Calculated properties

Within DFT-r2SCAN, WNi5Ir4 (P-1) is found to have a Bader volume averaged over W sites of 12.3 Å³, a Bader volume averaged over Ni sites of 10.1 Å³ and a Bader volume averaged over Ir sites of 15.9 Å³.
ZrTiTe4 (P2/m) was studied in r²SCAN+rVV10, where its plasma frequency equals 2.14 eV, its rms Fermi velocity ⟨v_F²⟩^(1/2) equals 3.87 ×10⁵ m/s, its resistivity–mean free path product (ρλ) equals 45.1 ×10⁻¹⁶ Ω m², its ω_p,min equals 1.58 eV, its maximum Drude plasma frequency equals 2.47 eV and its resistivity scaling figure of merit ρλ for the best axis equals 33.6 ×10⁻¹⁶ Ω m².